When Ba<sub>2</sub>Sr<sub>2</sub>HfTiS<sub>8</sub> (space group #38) is calculated with MS-PBEl (remark: doubtful: it includes the strain energy of another functional's geometry), the ΔH<sub>mix</sub> relative to BaSrTiS<sub>4</sub> (I4mm) and BaSrHfS<sub>4</sub> (I4mm) is 0.221 meV atom⁻¹.